Computed values

- Ca2ZrTiN4 [P4mm, tetragonal]: HSE06 hybrid DFT calculated lowest direct bandgap 2.171 eV